methylated amorphous SiO2 (a model of SiOCH), with 2.8 Si-CH3 and 1.4 OH per nm², reaction O-H* + Hf(MeCp)2Me2 → O-Hf(MeCp)2Me* + CH4 (Hf(MeCp)2Me2 = dimethylbis(methylcyclopentadienyl)hafnium), 1.45 nm² cell; optB88-vdW//r2SCAN+rVV10 (remark: r2SCAN+rVV10 missed its lab check on barriers; one patch of a glass that a learned potential made; the slab may have a lower form); reaction barrier from the adsorbed state 0.43 eV; ΔETS (vs. separated reactants) -0.59 eV
CH2CHNH2 adsorbate on the Al/Ni-terminated NiAl(110) facet; r2SCAN+rVV10//rev-vdW-DF2 (remark: the same calculation in rev-vdW-DF2 missed its lab check on binding energies); harmonic-oscillator adsorption free energy at 10 Pa, 200 °C 0.26 eV; harmonic-oscillator adsorption free energy at 10 Pa, 300 °C 0.54 eV; harmonic-oscillator adsorption free energy at 10 Pa, 400 °C 0.81 eV